{"formula": "InGaZnO4 with an amorphous structure", "case": "Zn atom (neighbours O at 1.85, 1.93, 2.00 and 2.11 Å; nearest metal Ga at 2.74 Å; 2.32 Å from the defect) at interstitial H (charge +1; as a hydroxyl; nearest metals Zn at 2.3 Å, In at 2.5 Å, In at 2.6 Å, Ga at 2.8 Å and Zn at 3.0 Å)", "xc": "LAK on r2SCAN geometries", "remark": "such values missed their lab check; a learned potential made the glass; the sign means little, as η is near 1", "nuclear quadrupole coupling constant C_Q of ⁶⁷Zn [MHz]": 32.1, "EFG asymmetry parameter η": 0.96}